DFT results

[r2SCAN meta-GGA] F at the symmetric [1-210] tilt grain boundary with (10-11) boundary plane in hcp Ru, most stable site, solute coverage of 1 atom per 0.66 nm²: nearest Ru neighbour distance from the F solute = 2.15 Å, net Bader charge of the F solute = -0.71 e, Voronoi polyhedral volume of the F solute atom = 14.0 Å3